[r2SCAN] L12 Pd3Y: electron-phonon coupling constant λ = 0.116, electron MFP at 300 K = 25.95 nm
[r2SCAN] cubic Nb3Ru (Pm-3n): electron-phonon coupling constant λ = 0.547, electron MFP at 300 K = 4.067 nm
[r2SCAN] orthorhombic AgAl2MgSr (Imm2): electron-phonon coupling constant λ = 0.336, electron MFP at 300 K = 10.29 nm
[r2SCAN] orthorhombic Mo2NbTi (Imm2): electron-phonon coupling constant λ = 0.482, electron MFP at 300 K = 6.644 nm
[r2SCAN] monoclinic GeSi3TaW (Cm): electron-phonon coupling constant λ = 0.238, electron MFP at 300 K = 13.50 nm
[r2SCAN] cubic IrW7 (Pm-3): electron-phonon coupling constant λ = 0.743, electron MFP at 300 K = 3.430 nm
[r2SCAN] orthorhombic ruthenium monosilicide (RuSi) (Pnma): electron-phonon coupling constant λ = 0.387, electron MFP at 300 K = 4.144 nm
[r2SCAN] orthorhombic CN2Zr3 (Immm): electron-phonon coupling constant λ = 0.566, electron MFP at 300 K = 7.209 nm
[r2SCAN] orthorhombic Al4RhRu3 (Cmmm): electron-phonon coupling constant λ = 0.321, electron MFP at 300 K = 10.23 nm
[r2SCAN] CuAl3 (Pm-3m), on the lattice of TiAl3: electron-phonon coupling constant λ = 0.536, electron MFP at 300 K = 11.25 nm
[PBEsol] cubic Ag3Ge (Pm-3m): electron-phonon coupling constant λ = 0.543, electron MFP at 300 K = 8.350 nm
[r2SCAN] monoclinic titanium aluminide (TiAl) (P21/m): electron-phonon coupling constant λ = 0.342, electron MFP at 300 K = 4.709 nm
[r2SCAN] monoclinic AuSTe2 (Cm) (remark: doubtful): electron-phonon coupling constant λ = 0.682
[r2SCAN] L12-ordered AgCu3: electron-phonon coupling constant λ = 0.160, electron MFP at 300 K = 31.79 nm
[PBEsol] FeSi-type rhenium monosilicide: electron-phonon coupling constant λ = 0.668, electron MFP at 300 K = 2.318 nm
[r2SCAN] monoclinic CN3Nb2Ti2 (P2/m), lattice parameters set to Nb2Mo2CN3 values: electron-phonon coupling constant λ = 0.803, electron MFP at 300 K = 2.506 nm
[PBEsol] orthorhombic AgCa2Pd2 (Immm): electron-phonon coupling constant λ = 0.141, electron MFP at 300 K = 24.31 nm
[r2SCAN] orthorhombic CdSiSr2 (Amm2) (remark: doubtful): electron-phonon coupling constant λ = 0.303, electron MFP at 300 K = 4.226 nm
[r2SCAN] orthorhombic N4VZr3 (Pmm2): electron-phonon coupling constant λ = 0.812, electron MFP at 300 K = 2.356 nm
[r2SCAN] orthorhombic CuGaZn2 (Pmm2): electron-phonon coupling constant λ = 0.390, electron MFP at 300 K = 14.41 nm
[r2SCAN] cubic AlNb6V (Pm-3): electron-phonon coupling constant λ = 0.501, electron MFP at 300 K = 2.298 nm
[PBEsol] monoclinic CO3Zr4 (P2/m), lattice parameters set to Zr4CN3 values: electron-phonon coupling constant λ = 0.530, electron MFP at 300 K = 4.568 nm
[r2SCAN] orthorhombic Mo3PtTi4 (Pmmm): electron-phonon coupling constant λ = 0.751, electron MFP at 300 K = 3.220 nm
[r2SCAN] MnP-type NiSi (Pnma), -1% uniaxial strain along [001]: electron-phonon coupling constant λ = 0.219, electron MFP at 300 K = 15.15 nm